the reaction H2* → 2 H* on Ir(111) precovered with 3.1 acac per nm², 1.61 nm² cell, acac: acetylacetonate by harmonic transition-state theory on optB88-vdW//rev-vdW-DF2 (remark: the same calculation in rev-vdW-DF2 missed its lab check on clean surfaces' barriers; the layer rearranges into a lower form than its reference; the layer has a lower arrangement that the search missed; the search may have missed a lower arrangement of the layer; no saddle, as the path falls straight to the products) → log10 of the reverse reaction rate per site in s⁻¹ at unit coverages and 300 °C 8.1
formation of CH₃CH₂C* and an adsorbed hydrogen atom from CH₃CH₂CH* on silicon-terminated C49-type TiSi₂(021) (Miller indices for a < c < b) by rev-vdW-DF2 → length of the breaking C-H bond in the transition state 1.63 Å, imaginary frequency of the transition state (magnitude, rigid slab) 889 1/cm, q_Bader(ads) at the TS -1.49 e, E_ZPE(TS) − E_ZPE(IS) -0.14 eV
4H-SiC [P63mc], interstitial C next to interstitial O, 4H polytype, charge +1, spin 1/2, about Cs symmetry, nucleus: Si with 3 C at 1.72 to 1.79 Å and 1 O at 1.74 Å, 1.72 Å from the atom with the most spin by PBEsol on HSE06 geometries (remark: the isotropic part lacks core polarization) → ²⁹Si a_iso 24.1 MHz, A_dip(²⁹Si) (A∥ = A_iso + 2A_dip) 0.81 MHz
bare Ru(0001) versus amorphous SiO2 with 4.1 OH per nm², initial uptake of RuO4 after the inhibitor butanal (100 Pa; a layer with a one-molecule gap in each cell wherever it stays), precursor at 10 Pa by transition-state theory on rev-vdW-DF2//r²SCAN+rVV10 (no better than guessing on published processes) (remark: this method missed its lab check on sticking probabilities; first steps on ideal surfaces, not a film's selectivity; one patch of a glass that a learned potential made; the limits are for a further step that takes 1 s or no time; the slab has a lower form; this approach missed its lab check on selectivity; uptake on Ru(0001) may be too high) → lower limit of log10 of the uptake-rate ratio Ru(0001)/SiO₂ at 150 °C 12.2, lower limit of log10 of the uptake-rate ratio Ru(0001)/SiO₂ at 250 °C 10.7, lower limit of log10 of the uptake-rate ratio Ru(0001)/SiO₂ at 350 °C 9.6, upper bound on log10 of the uptake-rate ratio, Ru(0001) to SiO₂, at 150 °C 24.7, upper bound on log10 of the uptake-rate ratio, Ru(0001) to SiO₂, at 250 °C 23.1, upper bound on log10 of the uptake-rate ratio, Ru(0001) to SiO₂, at 350 °C 21.9
CH₃ on acac-precovered Rh(111) (1.9 acac/nm²), 1.57 nm² cell, acac: acetylacetonate by r²SCAN+rVV10//rev-vdW-DF2 (remark: the same calculation in rev-vdW-DF2 missed its lab check on clean surfaces; the slab's lower magnetic state isn't used) → adsorption energy ΔE_ads (exothermic negative) -2.05 eV
C–Ag pair (neutral atoms, isolated), lowest electronic state found, relative to the separate atoms by scalar-relativistic ωB97M-V (remark: not checked against measurements) → E_int at R = 1.6 Å 0.171 eV, E_int at R = 1.8 Å -1.280 eV
unsupported (101) nanosheet comprising 5 cationic layers of t-ZrO₂ (P42/nmc), indexed on a 3.6 × 3.6 × 5.2 Å cell, with 6 H2O taken up on each face per 45 Å² cell by r²SCAN+rVV10 (remark: not checked against measurements) → layer-resolved ECoN averaged over both slab faces, cation layer 1 from the surface 6.0, layer-resolved ECoN averaged over both slab faces, cation layer 2 from the surface 6.5, layer-resolved ECoN averaged over both slab faces, cation layer 3 from the surface 6.5
clean Ru(0001), Br atom (bonded to Hf, and to Ru of the surface; one of 2 alike) of intact adsorbed HfBr4, coverage 0.99 per nm² by r²SCAN+rVV10 → bond distance R(Br–Hf) 2.61 Å, interatomic distance of the Br-Ru bond (adsorbate to substrate) 2.68 Å, vertical distance above the highest heavy atom of the adsorbate-free surface 2.7 Å
gaseous Mo(NCMe)⁻, sextet, anion of: (acetonitrile)molybdenum by ωB97X-D3(BJ) (remark: a ground state's spin is unsure) → zero-point vibrational energy (ZPVE) 1.239 eV, min. harmonic vib. freq. 111 1/cm, maximum harmonic vibrational wavenumber 3105 1/cm
c-Si, substitutional Ga dopant next to a substitutional Sn dopant, charge 0, spin 1/2, about C3v symmetry, nucleus: Si with 3 Si at 2.34 to 2.36 Å and 1 Ga at 2.36 Å, 3.94 Å from the atom with the most spin, mean of 3 alike by hybrid DFT (HSE06) (remark: probably depends on the cell's size) → Voronoi atomic spin population ρ 0.024 electrons, p-projected spin magnetization within the atom's PAW sphere 0.009 electrons, d-orbital spin population in the atom's PAW sphere 0.002 electrons
α-cristobalite SiO₂(101) with 4.9 Q³ silanols/nm², surface O atom (bonded to Si, and to Mo of the adsorbate; 0.3 Å below the adsorbate-free surface's top heavy atom) beside the adsorbed product of the step O-H* + MoOCl4 → O-MoCl4(OH)*, coverage 0.61 per nm² by PBEsol ΔSCF on r²SCAN+rVV10 geometries (remark: its lab check passed, but had no case like this; the product may have lower forms) → BE(O 1s) relative to E_vac of the surface prior to adsorption (single-line experimental calibration) 537.28 eV, ΔE_B(O 1s) relative to the substrate line -0.66 eV
La/Al co-doped CaTiO₃ perovskite (2 La replacing Ca and 2 Al replacing Ti per 8 f.u.), one quasi-random cell, stress-free, space group P1, pseudocubic axes a ≤ b ≤ c by r²SCAN+rVV10 (remark: not checked against measurements; the perovskite cell's tilts and polarity may come from its cation order) → average bond angle at the anions bridging octahedra 158.6 deg, maximum angular distortion of the unit cell from 90° 0.2 deg
α-SnO [P4/nmm], P incorporated on the Sn sublattice, in the growth that favours it most, with chemical potentials relative to the elements of -1.46 eV for P and 0 eV for Sn by r²SCAN+rVV10 with HSE06 band edges (remark: an unsure finite-size correction; not checked against measurements) → formation energy in the +1 charge state with the Fermi level at the valence band maximum 2.25 eV, formation energy ΔE_f with the Fermi level at the center of the bandgap 2.39 eV
bixbyite In₂O₃, Ta interstitial, with the pure elements as reservoirs by rev-vdW-DF2 with HSE06 band edges (remark: a lower state may be missing; an unsure finite-size correction; not checked against measurements) → formation energy ΔE_f with the Fermi level at the center of the bandgap -3.83 eV, ground-state defect charge for E_F − E_V = E_g/2 5 e
Si₃Cl₈⁺(g) → SiCl₃SiCl₂SiCl₂⁺(g, rearranged) + Cl(g), parent molecule: octachlorotrisilane by ωB97M-V//ωB97X-D3(BJ) (remark: not checked against measurements) → dissociation energy at 0 K 2.09 eV
reaction HfF(OH)₃(g) + e⁻ → Hf(OH)₃⁺(g) + F⁻(g) + e⁻ by PBE0-D3(BJ)//ωB97X-D3(BJ) (remark: not checked against measurements) → reaction threshold energy from thermochemistry at 0 K 9.95 eV